Computed values

We ran binary-encounter-Bethe (BEB) theory on G0W0 levels//ωB97X-D3(BJ) on gaseous AlMe3(OH2) (name: aquatrimethylaluminium) (remark: not checked against measurements) and found that its electron energy at the peak of the ionization cross section is 68 eV. We ran binary-encounter-Bethe (BEB) theory on G0W0 levels//ωB97X-D3(BJ) on gaseous SbO2 (name: antimony dioxide) (remark: not checked against measurements) and found that its electron energy at the peak of the ionization cross section is 80 eV. When gaseous SF2Br (name: bromodifluorosulfur) is calculated with binary-encounter-Bethe (BEB) theory on G0W0 levels//ωB97X-D3(BJ) (remark: not checked against measurements), the electron energy at the peak of the ionization cross section is 86 eV. We ran binary-encounter-Bethe (BEB) theory on G0W0 levels//ωB97X-D3(BJ) on gaseous AsH2(hmds) (name: (bis(trimethylsilyl)amino)arsine) (remark: not checked against measurements) and found that its electron energy at the peak of the ionization cross section is 67 eV. We ran binary-encounter-Bethe (BEB) theory on G0W0 levels//ωB97X-D3(BJ) on gaseous CClBr (name: bromochloromethylene) (remark: not checked against measurements) and found that its electron energy at the peak of the ionization cross section is 67 eV. We ran binary-encounter-Bethe (BEB) theory on G0W0 levels//ωB97X-D3(BJ) on gaseous AlCl2(OH2) (name: aquadichloroaluminium) (remark: not checked against measurements) and found that its electron energy at the peak of the ionization cross section is 66 eV. We ran binary-encounter-Bethe (BEB) theory on G0W0 levels//ωB97X-D3(BJ) on gaseous AlCl2(OSiMe3) (name: dichloro(trimethylsiloxo)aluminium) (remark: not checked against measurements) and found that its electron energy at the peak of the ionization cross section is 71 eV. We ran binary-encounter-Bethe (BEB) theory on G0W0 levels//ωB97X-D3(BJ) on gaseous AlMe(O2CH) (name: (formato)(methyl)aluminium) (remark: not checked against measurements) and found that its electron energy at the peak of the ionization cross section is 76 eV. We ran binary-encounter-Bethe (BEB) theory on G0W0 levels//ωB97X-D3(BJ) on gaseous ZnCl(OtBu) (name: (tert-butoxo)chlorozinc) (remark: not checked against measurements) and found that its electron energy at the peak of the ionization cross section is 80 eV. When gaseous CF3Cl (name: chlorotrifluoromethane) is calculated with binary-encounter-Bethe (BEB) theory on G0W0 levels//ωB97X-D3(BJ) (remark: not checked against measurements), the electron energy at the peak of the ionization cross section is 102 eV. We ran binary-encounter-Bethe (BEB) theory on G0W0 levels//ωB97X-D3(BJ) on gaseous BiMe2 (name: dimethylbismuth) (remark: not checked against measurements) and found that its electron energy at the peak of the ionization cross section is 60 eV. We ran binary-encounter-Bethe (BEB) theory on G0W0 levels//ωB97X-D3(BJ) on gaseous AlMe(hfac) (name: (hexafluoroacetylacetonato)(methyl)aluminium) (remark: not checked against measurements) and found that its electron energy at the peak of the ionization cross section is 97 eV.